First-principles data

With r²SCAN, we obtain for Si_i^× in CLaSi2V2 (P4/mmm) (24-atom cell) a N(E) within ~0.4 eV of EF of 0.583 states/eV per atom.

Calculations on AlMn3Sc2 (R-3m) with DFT-LDA yield a N(E) within ~0.4 eV of EF of 1.056 states/eV per atom.

With SOGGA, we obtain for Mo_Mn in BMn2 (I4/mcm) (1 in 16) a N(E) within ~0.4 eV of EF of 0.964 states/eV per atom, a M_tot per cell of 0.027 Bohr magnetons and a largest atomic spin magnetic moment of 0.031 Bohr magnetons.

With GGA-PBEsol, we obtain for Al_As in AsPt5Zn (P4/mmm) (1 in 4) a N(E) within ~0.4 eV of EF of 0.574 states/eV per atom.